Calculations on the (101) surface of CaRh2Sn2 in P4/nmm (ending in half a plane of Ca over RhSn) with r²SCAN yield a work function of 3.5 eV.
Calculations on a (211) slab of Fe₃MgSr₄O₁₂ in Im3̄m, #229 (half a layer of O termination above Sr₂MgFeO₂) with r²SCAN yield a work function of 5.3 eV.
With r²SCAN, we obtain for a (001) slab of IrTbGe₂ in Immm, #71 (2 Tb termination above 2 Ge) a work function of 2.4 eV.
Calculations on a (001) slab of Sc₃P in Pnma, #62 (3 Sc termination above P) with r²SCAN yield a work function of 3.0 eV.
With r²SCAN, we obtain for a (100) slab of Heusler GaPd₂Sc (half a layer of Pd termination above ScGa) a work function of 4.2 eV.
With r²SCAN, we obtain for the (100) surface of Ni3PtSi2 in P4mm (ending in NiPtSi over Ni2Si) a work function of 5.0 eV.
With r²SCAN, we obtain for a (112̄0) slab of κ-Mo₄Zr₉O₃ (Mo termination above Zr₃Mo₂O) a work function of 3.5 eV.
Calculations on a (110) slab of Al₂Eu₃P₄ in C2/c, #15 (Eu termination above P) with r²SCAN yield a work function of 2.4 eV.
Calculations on a (0001) slab of Laves phase Cu₃Mg₂Si (half a layer of Mg termination above Si) with r²SCAN yield a work function of 4.2 eV.
Calculations on a (001) slab of AuCaSi in Imm2, #44 (Ca termination above 2 Si) with r²SCAN yield a work function of 2.7 eV.
With r²SCAN, we obtain for a (001) slab of ordered Zr₀.₅Ti₁.₅Cu in P4mm, #99 (Cu termination above Ti) a work function of 4.4 eV.
Calculations on a (100) slab of InCa in Pm3̄m, #221 (Ca termination above In) with r²SCAN yield a work function of 2.8 eV.